Computed values

formula, symmetry, case, method, remark, result
Ca1 La2 Te3, -, "slab model of the (101̄0) surface, parent-cubic {211} orientation, thickness of about 12 Å, with replacement of the outermost lanthanum by yttrium", DFT (PBEsol), -, WF 3.61 eV
chalcopyrite silver aluminum sulfide, -, "Mo at the Ag position (Mo_{Ag}), 1 of 8 replaced", DFT (PBEsol), -, calculated HOMO-LUMO gap 0.000 eV
Mg1 Sr5 Zn2, Fmmm, "neutral Mg antisite on the Zn site (Mg_{Zn}), supercell size: 32 atoms", DFT (PBEsol), -, N(E) within ~0.4 eV of E_F 1.118 states/eV per atom
CaHfCu4Al2, P-6m2, "Ti substituting for Hf, 1 in 4", DFT (PBEsol), -, N(E) within ~0.4 eV of E_F 0.456 states/eV per atom
alpha-molybdenum diboride, -, "Zn at the Mo position (Zn_{Mo}), 1 of 8 replaced", DFT (PBEsol), -, N(E) within ~0.4 eV of E_F 0.425 states/eV per atom
Au1 In3, Fm3̄m, -, rSCAN, -, calculated energy band gap 0.00 eV
Al1 C1 Ti3, C2/m, "Au at the Al position (Au_{Al}), 1 of 7 replaced", DFT (PBEsol), -, N(E) within ~0.4 eV of E_F 0.655 states/eV per atom
Al2 Ga2 In1 P5, Cm, "neutral P vacancy defect (Vac_{P}) (next to 1 Al, 1 Ga and 2 In), 30-atom supercell, elemental reference states", r2SCAN+D4, doubtful: it includes the strain energy of another functional's geometry, E_form 3.22 eV
Cs2 Li2 Se4 Zr1, C222, "S at the Se position (S_{Se}), 1 of 16 replaced", vdW-DF2, doubtful: it includes the strain energy of another functional's geometry, ΔE_sub -0.48 eV
N2 O1 Ta1 Y1, Pnma, -, SevenNet-l3i5 (machine-learned potential), -, compression modulus 212 GPa
Ni4 Pt1, I4/m, -, DFT (PBEsol), -, N(E) within ~0.2 eV of E_F 1.487 states/eV per atom; spin polarisation near the Fermi level -73.37 %; highest spin magnetic moment among all atomic sites 0.667 μ_B
(110)-oriented As1 In2 P1 surface, Pmn2₁, 8.2 Å thick, DFT (r2SCAN), -, valence band maximum below the vacuum level 5.05 eV